DFT results

[PBEsol] orthorhombic TiPtNi2 (space group Cmcm, #63): formation energy per atom = -0.68 eV/atom
[r²SCAN] MnCo4Pd (space group P2/m): lattice constant a = 4.378 Å, length of lattice vector b = 2.648 Å, lattice parameter c = 6.303 Å, mass per unit volume = 9.032 g/cm3, mean nearest-neighbour distance = 2.467 Å, conventional unit cell angle β = 92.63 deg
[PET-OMat-S (machine-learned potential)] rhombohedral Cd2HgZnS4 (space group R3m, #160), ε_[1-100] = +3%, uniaxial: lowest ω_opt(Γ) (< 0 if imaginary) = 26.59 1/cm
[optB86b-vdW] Nb3MoS5Se3 (space group P3m1) (remark: doubtful: it includes the strain energy of another functional's geometry): formation energy per atom = -1.03 eV/atom
[optB86b-vdW] SrPbWO6 (space group P312): volume per atom = 15.3 Å^3/atom
[PET-OMat-S+D3(BJ) (machine-learned potential)] orthorhombic Cd3Hg2Te5 (space group Imm2, #44): volume per atom = 34.9 Å^3/atom
[optPBE-vdW] chalcopyrite ZnSnAs2, +0.5% equibiaxial strain in (001): lowest ω_opt(Γ) (< 0 if imaginary) = 59.08 1/cm
[r²SCAN] monoclinic Ca2WS5 (space group C2, #5): harmonic average of the effective mass of holes over crystal directions = 1.262 m0
[HSE06+D3] PbBrI (space group R-3m): volume per atom = 40.6 Å^3/atom
[HSE12+SOC] CaCu2GeSi (space group I4mm): density of states within about 0.2 eV of the Fermi energy = 0.246 states/eV per atom
[SevenNet-l3i5 (machine-learned potential)] TaPd2 (space group Immm), -2.25% biaxial strain in the (100) plane (remark: without LO-TO splitting): highest optical phonon frequency at Γ = 217 1/cm
[TM] monoclinic Pb3Zn2SeSTe3 (space group Cm, #8) (remark: doubtful: it includes the strain energy of another functional's geometry): formation energy per atom = -0.32 eV/atom
[MS-PBEl] cubic Ti2RuRh (space group Fm-3m, #225): formation energy per atom = -0.80 eV/atom
[r²SCAN+D4] monoclinic Cs2K3LiF6 (space group C2, #5): conduction-band effective mass = 0.59 m0
[PBEsol] rhombohedral RbMgP3O6 (space group R3, #146): Debye temperature from elastic constants = 364.4 K
[r²SCAN] rhombohedral Mg7Se2Te5 (space group R3m, #160), sheared by +3.6% between the [11-20] and [0001] axes: energy difference ΔE with respect to the unstrained lattice = 1.581 meV atom⁻¹, shear stress component = 0.447 GPa
[r²SCAN] monoclinic InAlBSb3 (space group Cm, #8): calculated Eg = 0.00 eV
[OFR2] tetragonal Hf2GaSb3 (space group P-4m2, #115): volume per atom = 21.6 Å^3/atom
[LDA] monoclinic Pb3HgSTe3 (space group Pm, #6) (remark: doubtful: it includes the strain energy of another functional's geometry): formation energy per atom = -0.21 eV/atom
[HSE06] monoclinic In2AlP2As (space group Cm, #8) (remark: without LO-TO splitting): highest optical phonon frequency at Γ = 409 1/cm
[MACE-MPA-0 (machine-learned potential)] tetragonal MoCuNi2 (space group I-4m2, #119): GH = 81.91 GPa, VRH Young's modulus = 218.2 GPa, elastic constant C11 = 271.4 GPa, elastic constant C12 = 187.9 GPa, elastic constant C13 = 174.3 GPa, elastic constant C33 = 336.8 GPa
[MACE-MPA-0 (machine-learned potential)] tetragonal CsNbO3 (space group P4mm, #99): elastic constant C44 = 21.60 GPa, Poisson's ratio (Hill) = 0.346, aggregate compressional wave velocity VP = 4.202 km s⁻¹, transverse elastic wave velocity in the polycrystal = 2.041 km s⁻¹, Debye temperature from elastic constants = 254.7 K
[DD-r²SCANH+SOC] MgCdHg2S4 (space group Pm): calculated Eg = 2.08 eV
[r²SCAN] Al2B3As3Sb2 (space group Imm2), at 4 GPa: lowest ω_opt(Γ) (< 0 if imaginary) = 57.97 1/cm